Calculated properties

bare Rh(111), band of the antisymmetric Mo-Cl stretch of Cl bonded to Mo and Rh (one mode per cell) at the reacting site after the step MoCl5 → MoCl4* + Cl*, 1.0 nm² cell by DFT (PBEsol) (remark: not checked against measurements; the product may have lower forms) -> per-cell infrared absorption intensity for light polarized normal to the surface 0.4 km/mol
SiH3SiH2SiH2 adsorbed on Ni-terminated δ-Ni2Si(100) (axes b < a < c) precovered with 22.9 Ni per nm², 1.05 nm² surface supercell by rev-vdW-DF2 (remark: this method missed its lab check on clean surfaces; an adsorbate has partly split) -> coverage-induced change in adsorption energy from the clean surface (positive if weaker) 0.93 eV
bare Ta(110), C atom (in C5H12AlO; bonded to 3 H and C, and to Ta of the surface) of reacted AlMe2(OiPr) (split into C5H12AlO (on Ta) and H (on Ta)), coverage 0.81 per nm² by r2SCAN ΔSCF on r2SCAN+rVV10 geometries (remark: its lab check passed, but had no case like this; other products may be lower) -> C 1s binding energy (referenced to the Fermi level, calibrated to one measured line) 284.68 eV
Y-doped m-HfO₂ (P21/c), 12.5 cat% Y, with 3.12% compensating O vacancies, Hf₂₈Y₄O₆₂ SQS supercell, one configuration, matched to the polar phase's (001) plane at +2% biaxial strain, own lowest-energy orientation by DFT (PBEsol) (remark: not checked against measurements) -> pseudocubic short-axis length 5.154 Å, middle pseudocubic lattice parameter 5.156 Å, largest of the three pseudocubic cell lengths 5.344 Å